Calculated properties

With LDA, we obtain for MoTaSSe3 (No. 156) a density of states within about 0.2 eV of the Fermi level of 0.485 states/eV per atom.